First-principles data

Q: What does HSE06 ΔSCF on r²SCAN+rVV10 geometries give for a C atom (in C5H6F3O2; bonded to 3 F and C) of reacted trifluoroacetylacetone (enol) (turned into C5H6F3O2 (with H from the slab, on Si)) on H-terminated Si(100)-(2×1) (one H per dimer atom) (surface coverage 0.85 nm⁻²) (remark: not checked against measurements; other products may be lower)?
A: The core-level C 1s binding-energy shift (relative to C bonded to 3 F and C in gaseous Htfac) is -1.61 eV.

Task: estimate the PBE0-D3(BJ) result for the gas-phase reaction AlH2Br → AlH2 + Br (remark: not checked against measurements).
Answer: bond dissociation enthalpy at 298 K 422.2 kJ/mol and reaction entropy at 298 K and 1 bar 124 J/(mol K)

Q: What does r²SCAN give for a Te-on-Sb substitution in AlSb (defect charge of +1)?
A: The displacement of Te from the lattice site is 0.00 Å.

Task: estimate the transition-state theory on r²SCAN+rVV10 result for a single Cu adatom on Cu(100) with a 3:1 Cu:Pt mixed surface layer (remark: not checked against measurements; the added element's arrangement is assumed; the prefactor is assumed, and may be tenfold off).
Answer: rate per path of exchange with a surface atom (25 °C) 1.9e-05 s⁻¹, rate per path of exchange with a surface atom (100 °C) 0.057 s⁻¹, rate per path of exchange with a surface atom (250 °C) 520 s⁻¹ and rate per path of exchange with a surface atom (400 °C) 80000 s⁻¹

Task: estimate the r²SCAN+rVV10 result for the reaction C3H8(g) → CH(CH3)2* + H* (dissociative adsorption) at two neighbouring top atoms (bare Si and bare Si) on 4H-SiC (0001) surface with the remaining sites H-covered (surface supercell of 0.98 nm²) (remark: not checked against measurements; its electronic state is in doubt).
Answer: adsorption energy before reaction (negative if bound) -0.24 eV and reaction energy (from the separated reactants to the product) -2.36 eV

Task: estimate the r²SCAN-D4//PBE0-D3(BJ) result for the gas-phase reaction RhCp(cod) → RhCp + cod (cod: 1,5-cyclooctadiene) (remark: not checked against measurements).
Answer: bond dissociation enthalpy at 298 K 382.0 kJ/mol

Task: estimate the ωB97M-V//ωB97X-D3(BJ) result for the gas-phase dissociative ionization e⁻ + InH3(CO) → InH3⁺ (as loosely held pieces) + CO + 2 e⁻ (remark: not checked against measurements).
Answer: thermochemical threshold energy at 0 K 9.87 eV

Q: What does HISS give for interstitial C in α-quartz SiO2 [P3221] (net spin 1 μB at charge -1 and 0 μB at charge -2) (remark: this method missed its lab check)?
A: The transition level above valence band (-1/-2) is 7.71 eV and the transition level below conduction band (-1/-2) is 1.26 eV.

Q: What does LAK on r²SCAN geometries give for an O atom (bonded to 1 In, 1 Ga and 1 Zn; 3.04 Å from the defect) at an O vacancy (charge 0; the missing O was bonded to 2 In and 1 Ga; nearest metals In at 1.7 Å, In at 1.8 Å, Ga at 2.4 Å, Ga at 3.5 Å and In at 3.7 Å) in amorphous InGaZnO4 (cooled at 270 K/ps) (remark: such values missed their lab check; a learned potential made the glass; includes a lasting rearrangement of the glass)?
A: The quadrupole coupling C_Q of ¹⁷O is 4.15 MHz.

Task: estimate the ωB97M-V//ωB97X-D3(BJ) result for the gas-phase DEA channel WF₅(SH) + e⁻ → WF₅ + SH⁻ (remark: not checked against measurements).
Answer: thermochemical threshold energy at 0 K -0.10 eV

Q: What does HSE06 on r²SCAN+rVV10 geometries give for wurtzite-structure AlN containing 8.33 at.% zinc and 8.33 at.% silicon relative to total cations ((0001) film, -2% biaxial strain, one Al₄₀Zn₄Si₄N₄₈ SQS, lowest-barrier unconstrained switching path found, 48 f.u.)?
A: The theoretical band gap (at the transition state) is 4.54 eV.

Task: estimate the ωB97M-V without VV10//ωB97X-D3(BJ) result for gaseous ReO2Cl2 (name: dichlorodioxorhenium) (remark: not checked against measurements).
Answer: mean static electronic polarizability 10.6 Å³

Task: estimate the r²SCAN-D4//ωB97X-D3(BJ) result for the gas-phase oxidative addition Ir(acac)(cod) + Si2H6 → Ir(SiH3)2(acac)(cod) (acac: acetylacetonate, cod: 1,5-cyclooctadiene) (remark: the same calculation in ωB97M-V missed its lab check on transition metals' reaction enthalpies).
Answer: reaction enthalpy at 298 K -73.4 kJ/mol

Task: estimate the PBEsol ΔSCF on r²SCAN+rVV10 geometries result for a C atom (bonded to 3 H and Si; one of 3 alike) of gaseous vinyltrimethylsilane (SiMe3(vinyl)) (isolated molecule).
Answer: core-level C 1s binding energy (from the vacuum level, calibrated to one measured line) 289.80 eV and core-level C 1s binding-energy shift (relative to C bonded to 4 H in gaseous CH4) -1.04 eV

Q: What does B3LYP-D4/C-PCM give for the second transition state in the aqueous cleavage of the Si-O bond of Si(OSiH3)(OH)2-OSiH3 (a cluster model of SiO2) by HF (2 further explicit waters, etchant at 1 mol/L, associative path; at this point: H transfer)?
A: The Si-O distance (bond to the leaving group) is 1.817 Å and the magnitude of the imaginary frequency is 378 cm-1.

Q: What does ωB97M(2)//PBE0-D3(BJ) give for the gas-phase reaction ScBr → Sc + Br (remark: not checked against measurements; a ground state's spin is unsure)?
A: The bond dissociation enthalpy at 298 K is 361.5 kJ/mol.

Task: estimate the r²SCAN result for an O atom (bonded to 2 In and 1 Ga; 3.72 Å from the defect) at an O vacancy (charge 0; the missing O was bonded to 1 In, 1 Ga and 1 Zn; nearest metals Ga at 1.4 Å, Zn at 2.0 Å, In at 2.0 Å, In at 3.3 Å and Zn at 3.4 Å) in amorphous multicomponent oxide with In, Ga and Zn cations in a mole ratio of 2:3:1 (remark: not checked against measurements; a learned potential made the glass; with the core hole its sign may differ).
Answer: initial-state O 1s binding-energy shift (relative to its element's mean in the defect-free film) -0.03 eV and initial-state O 1s binding-energy shift (relative to the same atom without the defect) 0.11 eV

Q: What does transition-state theory on ωB97M-V//PBE0-D3(BJ) with Lindemann falloff give for the gas-phase reaction SiCl3N(C(CH3)(NCH3))(CH3) → CH3NC(CH3)NCH2 + SiHCl3 (remark: this method missed its lab check on main-group rates)?
A: The log10 of the rate constant in s⁻¹ (300 °C, in 100 Pa of N2) is -11.0.

Q: What does optB88-vdW//rev-vdW-DF2 give for Al(CH3)F2 adsorbed on W(110) (remark: the same calculation in rev-vdW-DF2 missed its lab check on binding energies; some starts fell apart, so it may be short-lived)?
A: The harmonic free energy of adsorption at 10 Pa (200 °C) is -0.56 eV, the harmonic free energy of adsorption at 10 Pa (300 °C) is -0.30 eV and the harmonic free energy of adsorption at 10 Pa (400 °C) is -0.04 eV.

Q: What does scalar-relativistic MP2 give for an isolated Ar⁰–La⁰ atom pair (most stable electronic state found, E = 0 for the dissociated atoms) (remark: not checked against measurements; less sure, as one determinant describes the pair poorly)?
A: The interaction energy (2.2 Å apart) is 2.984 eV.

Q: What does RPBE on rescaled PBEsol geometries give for a NiSi₂(132) slab (fluorite structure, unreconstructed, terrace ending in a whole Si-Ni-Si layer, vicinal to (111), lowest-energy edge termination in PBEsol at midway chemical potentials, whose least coordinated atom is Si with 5 neighbours, stoichiometric) (remark: not checked against measurements)?
A: The work function is 4.66 eV.

Task: estimate the r²SCAN + dilute-defect thermodynamics result for Al3Ni [Pnma] (0.2 at.% excess Al) (remark: this method missed its lab check on diffusion in compounds).
Answer: effective activation energy at 300 °C of diffusion by the Al vacancy, formation plus migration (along b) 2.44 eV, effective activation energy at 300 °C of diffusion by the Ni vacancy, formation plus migration (along b) 2.40 eV, effective activation energy at 300 °C of diffusion by the Al interstitial, formation plus migration (along b) 2.14 eV and effective activation energy at 300 °C of diffusion by the Ni interstitial, formation plus migration (along b) 3.12 eV

Q: What does B2GP-PLYP-D3(BJ)//ωB97X-D3(BJ) give for the gas-phase dissociative electron attachment e⁻ + PH2(NEt2) → PH2⁻ + NEt2 (remark: not checked against measurements)?
A: The thermochemical threshold energy at 0 K is 1.60 eV.

Task: estimate the PBEsol ΔSCF on HSE06 geometries result for a Si atom (bonded to 2 O at 1.65 to 1.66 Å and 2 Si at 2.34 to 2.35 Å; 0.6 Å into the Si from the interface) in a stack of SiO₂-covered Si(001) (remark: atoms' shifts narrowly missed their lab check; one small model of the interface; the frozen core made Si's shifts 12% too large in test molecules).
Answer: core-level Si 2p binding-energy shift (relative to the mean line inside the Si) 1.74 eV, initial-state part of the Si 2p shift (relative to the mean line inside the Si) 1.08 eV and final-state (screening) part of the Si 2p shift (relative to the mean line inside the Si) 0.66 eV

Task: estimate the r²SCAN+rVV10 on r²SCAN geometries result for an extra Ga atom in amorphous Al2O3 (charge +2, Fermi level at mid-gap, mean over cells' lowest sites) (remark: not checked against measurements; a learned potential made the glass).
Answer: solution energy (against bulk Ga) 1.43 eV and solution energy (against a free Ga atom) -1.60 eV

Task: estimate the r²SCAN on r²SCAN+rVV10 geometries result for a C atom (bonded to 3 H and C; C-C 1.51 Å) of gaseous N,N'-diisopropylacetamidine (HiPr-amd) (molecule in vacuo).
Answer: Bader charge of C (ground state) -0.04 e and Bader charge of C (with the core hole, counting its charge) -1.12 e

Task: estimate the r²SCAN + Landauer transport result for the Σ39 (752)[-111] symmetric tilt grain boundary in bcc Mo (remark: this method missed its lab check).
Answer: specific resistance 0.800 fΩ m², mean electron reflection probability 48.7 % and Landauer conductance per area 0.6085 ×10¹⁵ S/m²

Task: estimate the r²SCAN+rVV10 on rescaled rev-vdW-DF2 geometries result for C in place of one Al atom 2.3 Å below the Al-terminated θ-CuAl2(001) surface (C relaxes off the site) (remark: the same calculation in rev-vdW-DF2 missed its lab check on pure metals; a whole plane shifted sideways, so it may depend on the slab's size; metastable, as a structure with a displaced host atom lies lower).
Answer: substitution energy (C taken from gaseous CH4 minus 2 H2, Al returned to solid Al) 3.74 eV and segregation energy (from the like site 4.7 Å deep, negative if this site is favored) -0.01 eV

Q: What does ωB97X-D3(BJ) give for gaseous SiF4 (name: silicon tetrafluoride)?
A: The Hirshfeld charge on the Si atom is 0.69 e and the Hirshfeld charge on each F atom is -0.17 e.

Task: estimate the ωB97M-V//ωB97X-D3(BJ) result for the gas-phase dissociative electron attachment e⁻ + SiO(OH)2 → Si(OH)2 + O⁻ (remark: not checked against measurements).
Answer: thermochemical threshold energy at 0 K 4.15 eV

Task: estimate the r²SCAN result for a CsCl-type NiAl bicrystal misoriented by 35.4° with Al-for-Ni substitution at its asymmetric Σ27 (1 4̄ 1)/(1̄1 4̄ 5) boundary (lowest-energy of the configurations sampled, 7.66 antisite atoms nm⁻²) (remark: not checked against measurements; may depend on the cell's size).
Answer: segregation energy from a substitutional site in bulk NiAl (negative if bound) (mean per antisite atom) -1.17 eV

Q: What does harmonic transition-state theory on RPBE//rev-vdW-DF2 give for hydrogenation of the surface acac ligand to Hacac* by H₂O*, leaving OH*, on Co(0001) (Hacac: acetylacetone (enol), acac: acetylacetonate)?
A: The log10 of the forward rate constant in s⁻¹ (200 °C, per site at unit coverages) is 7.2, the log10 of the forward rate constant in s⁻¹ (300 °C, per site at unit coverages) is 8.0, the log10 of the forward rate constant in s⁻¹ (400 °C, per site at unit coverages) is 8.6 and the log10 of the backward rate constant in s⁻¹ (300 °C, per site at unit coverages) is 11.0.